Calculated properties

Within RPBE//rev-vdW-DF2, the reaction Ru(acac)2(CO)2* → Ru(acac)(CO)2* + acac* on Ru/Si-terminated CsCl-type RuSi(110) (acac: acetylacetonate) (remark: DFT didn't follow the whole path; the reactant is unbound in this method, so this means little) is found to have an activation barrier from the adsorbed reactant of 1.29 eV.
Mo(PF$_{3}$)$_{2}$(a) → Mo(PF$_{3}$)(a) + PF$_{3}$(a) on the molybdenum (110) surface was studied in rev-vdW-DF2 (remark: this method missed its lab check; only an estimate, as no saddle converged), where its activation barrier from the adsorbed reactant equals 0.41 eV.
Within r2SCAN+rVV10//rev-vdW-DF2, the reaction AlH(N(CH3)2)* → AlH* + N(CH3)2* on Al-terminated RuAl(100) (remark: the same calculation in rev-vdW-DF2 missed its lab check) is found to have an activation barrier from the adsorbed reactant of 1.36 eV.
Within RPBE//rev-vdW-DF2, the bond scission H$_{2}$O(a) → OH(a) + H(a) on Ru(0001) with an ethylbenzene adlayer of 1.3 molecules/nm² (1.59 nm² cell, PhEt: ethylbenzene) is found to have an activation barrier from the adsorbed reactant of 0.68 eV and a reverse activation barrier from the separately adsorbed products of 0.99 eV.
Within RPBE//rev-vdW-DF2, the decomposition of adsorbed HCO to adsorbed CH and adsorbed O on the nitrogen-terminated (10-11) face of ε-TaN is found to have an activation barrier from the adsorbed reactant of 1.25 eV.
the conversion of surface-bound NH$_{3}$ to surface-bound NH$_{2}$ and one H adatom on Ir(111) with acac preadsorbed at an areal density of 1.9 nm⁻² (1.61 nm² cell, acac: acetylacetonate) was studied in optB88-vdW//rev-vdW-DF2 (remark: the same calculation in rev-vdW-DF2 missed its lab check on clean surfaces' barriers), where its activation barrier from the adsorbed reactant equals 1.36 eV and its reverse activation barrier from the separately adsorbed products equals 0.75 eV.
dissociation of adsorbed OH into H* and O* on Rh(111) at an O precoverage of 11.9 nm⁻² (1.01 nm² cell) was studied in RPBE//rev-vdW-DF2, where its activation barrier from the adsorbed reactant equals 1.60 eV, its reverse activation barrier from the separately adsorbed products equals 0.96 eV and its energy of the transition state less that on the clean surface, both relative to the gas equals 1.36 eV.
the reaction CH3CH2OH* → CH2CH2OH* + H* on Cu(111) was studied in rev-vdW-DF2 (remark: this method missed its lab check), where its activation barrier from the adsorbed reactant equals 1.45 eV and its energy of the transition state relative to the gas-phase reactant equals 0.96 eV.
the reaction AlH2(acac)* → AlH(acac)* + H* on Al/Rh-terminated RhAl(110) (acac: acetylacetonate) was studied in RPBE//rev-vdW-DF2, where its activation barrier from the adsorbed reactant equals 0.11 eV and its energy of the transition state relative to the gas-phase reactant equals -2.19 eV.
*CH$_{3}$NH → *CH$_{3}$ + *NH on the Si-terminated (111) facet of C54-TiSi$_{2}$ was studied in r2SCAN+rVV10//rev-vdW-DF2 (remark: the same calculation in rev-vdW-DF2 missed its lab check), where its activation barrier from the adsorbed reactant equals 1.99 eV.
Within RPBE//rev-vdW-DF2, H–I bond scission in HI* to give H* and I* on Si-terminated hexagonal MoSi$_{2}$(10-11) is found to have an activation barrier from the adsorbed reactant of 0.13 eV and an energy of the transition state relative to the gas-phase reactant of 0.21 eV.
the dissociation of Mo(N(CH$_{3}$)$_{2}$)(NH$_{2}$)* into Mo(NH$_{2}$)* and N(CH$_{3}$)$_{2}$* on Mo/N-terminated β-Mo$_{2}$N(001) was studied in rev-vdW-DF2 (remark: this method missed its lab check; the saddle has no imaginary mode on a rigid slab; an earlier saddle may be higher), where its activation barrier from the adsorbed reactant equals 1.22 eV.
Within r2SCAN+rVV10//rev-vdW-DF2, the dissociation step *CNH → *NH + *C on the Si-terminated (10-12) facet of NbSi$_{2}$ (remark: the same calculation in rev-vdW-DF2 missed its lab check) is found to have an activation barrier from the adsorbed reactant of 1.44 eV.
the reaction SiH3I* → SiH2I* + H* on Si/Ti-terminated Ti5Si3(0001) was studied in rev-vdW-DF2 (remark: this method missed its lab check; the program warned about an electronic state; an adsorbate has partly split; the barrier may be too low, as DFT didn't follow the whole path; it probably has a faster way to split), where its activation barrier from the adsorbed reactant equals 0.37 eV.
SiFI₃* → SiFI₂* + I* on Ni/Si-terminated NiSi(111) was studied in rev-vdW-DF2 (remark: this method missed its lab check), where its activation barrier from the adsorbed reactant equals 0.12 eV and its energy of the transition state relative to the gas-phase reactant equals -0.61 eV.
CH$_{3}$OH(ads) → CH$_{3}$(ads) + OH(ads) on γ-TiAl(110) with Al termination was studied in optB88-vdW//rev-vdW-DF2 (remark: the same calculation in rev-vdW-DF2 missed its lab check; the program warned about an electronic state), where its activation barrier from the adsorbed reactant equals 1.02 eV and its energy of the transition state relative to the gas-phase reactant equals 0.28 eV.